Computed values

Crystal	Symmetry	Method	Result
AuSbO4	Cc, no. 9	r2SCAN	electron mass (at 2° from the normal to the ab plane) 0.35 m_e; electron mass (along b) 0.43 m_e; electron mass (at 2° from a) 0.52 m_e
Pb2(CN2)Cl2	C2/m, no. 12	r2SCAN	electron mass (along b) 0.48 m_e; electron mass (at 5° from [101]) 0.53 m_e; electron mass (at 9° from [10−1]) 2.1 m_e